First-principles data

- V3Mo3Sn2 (R32): PBEsol theoretical E_g 0.0 eV